First-principles data

LDA run on K2SeBr6 (space group Fm-3m), uniaxial strain ε = +1% along [110] (remark: doubtful) finished: directional harmonic mean hole mass ⟨1/mh*⟩⁻¹ = 0.877 m₀
r²SCAN+rVV10 run on ordered Hf0.75Zr0.25O2 (space group Amm2), uniaxial strain ε = -0.8% along [100] (remark: doubtful) finished: directional harmonic mean hole mass ⟨1/mh*⟩⁻¹ = 1.155 m₀
optB88-vdW run on CdSn2GeO4 (space group Cm), pressure: 3 GPa (remark: doubtful) finished: directional harmonic mean hole mass ⟨1/mh*⟩⁻¹ = 1.569 m₀
PBE run on rhombohedral LaAlO3, (0001) biaxial strain, ε∥ = +1.6%, ε⊥ = 0 (remark: doubtful) finished: directional harmonic mean hole mass ⟨1/mh*⟩⁻¹ = 1.095 m₀
PBE run on In2GaAl5N8 (space group P3m1), +1.6% biaxial strain in the (0001) plane, other dimensions held finished: directional harmonic mean hole mass ⟨1/mh*⟩⁻¹ = 0.784 m₀, elastic strain energy = 7.279 meV/atom, mean in-plane normal stress in the tension-positive convention = 6.007 GPa
LDA run on SiH (space group P-3m1), (0001) biaxial strain, ε∥ = -3%, ε⊥ = 0 finished: directional harmonic mean hole mass ⟨1/mh*⟩⁻¹ = 0.288 m₀, elastic strain energy = 15.62 meV/atom, mean in-plane normal stress in the tension-positive convention = -5.359 GPa
PBE+D3(BJ) run on Nb2O5 (space group P21/m), +2.4% uniaxial strain along [100], other dimensions held (remark: doubtful) finished: directional harmonic mean hole mass ⟨1/mh*⟩⁻¹ = 2.339 m₀
PBEsol run on ordered Ga0.4Al0.6Sb0.4As0.6 (space group Cm) finished: directional harmonic mean hole mass ⟨1/mh*⟩⁻¹ = 0.153 m₀